Calculated properties

When RuCoAl2 (P4/mmm) is calculated with PBEsol (remark: without LO-TO splitting), the ω$_{max}$(Γ) is 387 cm-1.
When MnFeCoNi (Pmm2) is calculated with PBEsol, the average DOS within approximately ±0.2 eV of the Fermi level is 1.215 states/eV per atom, the avg. Fermi velocity v$_F$ is 2.255 10⁵ m/s, the spin polarization P close to the Fermi level is 30.99 % and the largest on-site spin moment is 2.126 μB.
We ran PBEsol on Au$_2$AgSn$_3$ (R-3c) (on the lattice of Au2CuSn3) and found that its avg. NN distance r$_{NN}$ is 2.725 angstrom and its mean bond length between the Ag site and its 8 nearest neighbours is 2.774 angstrom.
When WPtNi (Imm2) (+2.4% shear strain between [001] and [100]) is calculated with SevenNet-0 (machine-learned potential), the elastic strain energy is 0.566 meV/atom and the τ is 0.562 GPa.